DFT results

[r2SCAN] ScSe2Zn (#123): resistivity–mean free path product in the basal plane = 12.86 10⁻¹⁶ Ω m², c-axis resistivity scaling figure of merit (ρ0λ) = 18.47 10⁻¹⁶ Ω m²
[PBEsol] GeTiZn2 (#123), using the HfZn2Ge cell parameters: resistivity–mean free path product in the basal plane = 13.14 10⁻¹⁶ Ω m², c-axis resistivity scaling figure of merit (ρ0λ) = 15.07 10⁻¹⁶ Ω m²
[PBEsol] BaAuSi (P63/mmc): resistivity–mean free path product in the basal plane = 10.98 10⁻¹⁶ Ω m², c-axis resistivity scaling figure of merit (ρ0λ) = 49.35 10⁻¹⁶ Ω m², VRH Poisson's ratio = 0.327, longitudinal wave velocity of the polycrystalline aggregate = 3.535 km s⁻¹, shear sound speed (polycrystalline) = 1.793 km s⁻¹, Debye temperature from elastic wave velocities = 201.3 K
[r2SCAN] Ag2BaMg (#166): resistivity–mean free path product in the basal plane = 13.00 10⁻¹⁶ Ω m², c-axis resistivity scaling figure of merit (ρ0λ) = 25.70 10⁻¹⁶ Ω m²